## hydroxylated monoclinic HfO2(-111), with 2.3 terminal OH, 2.3 bridging OH and 2.3 H2O per nm², reaction O-H* + WF6 → O-WF5* + HF (first ligand exchange), 1.31 nm² cell
RPBE//r²SCAN+rVV10 results
remark: not checked against measurements; includes a rearrangement of the surface
binding energy of the reactant to the surface (negative if bound): -0.09 eV

## hafnon (hafnium silicate), Si_Hf–F_O center, charge 0, spin 1/2, about C1 symmetry, nucleus: Si with 3 O at 1.70 to 1.75 Å, part of the defect and with the most spin
DD-PBE0 on HSE06 geometries results
spin density integrated over the atom's Voronoi cell: 0.626 electrons

## hydroxylated α-cristobalite SiO2(101) (single silanols, 4.9 OH/nm²), band of the rock of CH3 bonded to N (the 3rd highest in wavenumber of 3 such; 3 modes per cell) at the reacting site after the step O-Mo(NMe2)3* → O-MoH(NMe2)2* + MeN=CH2 (earlier: Mo(NMe2)4 binds at O-H and loses NMe2 as HNMe2), 1.6 nm² per periodic cell
PBEsol results
remark: not checked against measurements; the product may have lower forms; rough, from few k-points
IR band intensity per simulation cell (sum over both field directions parallel to the surface): 10 km/mol

## a shorted capacitor of wurtzite Al0.67Sc0.33N (0001) between Ti-ended TiN(111) electrodes, 8 cation planes thick, ordered alloy with zigzag chains of the rarer cation, rock-salt TiN strained to fit the film, abrupt single-domain model, with 1 N removed and 1 O added for each outermost cation at its top interface, at the bottom electrode
TASK on r²SCAN+rVV10 geometries results
remark: the same calculation in r2SCAN+rVV10 missed its lab check; the electrode is strained by up to 5.6%; a band edge is near the Fermi level in r2SCAN+rVV10, so carriers may spill into the film; includes any change in the interface's bonding
n-type Schottky barrier for P away from the electrode relative to P toward it: -1.44 eV

## θ-Al2O3 in C2/m, Hf on Al's site next to a vacancy of Al, charge 0, spin 1, on the Al site with 4 O at a mean 1.77 Å and the Al site with 4 O at a mean 1.77 Å, about Cs symmetry, nucleus: Al with 4 O at 1.75 to 1.79 Å, 3.17 Å from the atom with the most spin, mean of 2 alike
r²SCAN on HSE06 geometries results
remark: the ground state is unsure
quadrupole coupling constant CQ(²⁷Al): 4.57 MHz
spin density integrated over the atom's Voronoi cell: -0.001 electrons

## SiH3(NMe2) adsorbed on bare Ge(111), with adatoms and rest atoms (2×2), molecular adsorbate, areal density 0.60 nm⁻²
ωB97M-V//r²SCAN+rVV10 results
remark: the same calculation in r2SCAN+rVV10 missed its lab check
binding energy to the surface (negative if bound): -0.81 eV

## the gas-phase protolysis TaCl5 + HBr → TaBrCl4 + HCl
PW6B95-D3(BJ)//ωB97X-D3(BJ) results
remark: the same calculation in ωB97M-V missed its lab check on activation energies
Δ‡H at 298 K (singlet PES, referenced to separated reactants): 12.9 kJ mol⁻¹

## Hf-substituted 2H-MoS2 (P63/mmc, 4.17% of Mo replaced, N_Hf = 7.7×10²⁰ cm⁻³), layered crystal in bulk form, neutral dopant superlattice, r2SCAN+rVV10 cell parameters of the undoped host, SOC excluded
HSE06 on r²SCAN+rVV10 geometries results
remark: not checked against measurements
height of the K conduction valley above the conduction band minimum, undoped host: 0.001 eV
Δ(E_K − E_CBM) of the conduction valley at K on doping: 0.030 eV